Simulation summary

With r2SCAN+rVV10, we obtain for the (110) surface of AgCuIn2Te2Se2 in C2 (terminated by Te over In, from the bulk band edges) an electron affinity of 4.8 eV.